Q: What does SevenNet-0 (machine-learned potential) give for hydrogen at the oxygen position (HO) (5-fold site) in high-temperature hexagonal barium monoaluminate (substituted fraction x = 1/24)?
A: The substitutional energy is 4.99 eV.